{"compound": "4H-silicon carbide", "space_group": "P63mc", "system": "P63mc starting geometry", "method": "GGA-PBE", "remark": "doubtful: it includes the strain energy of another functional's geometry", "energy relative to the R3m phase [meV per atom]": -0.16}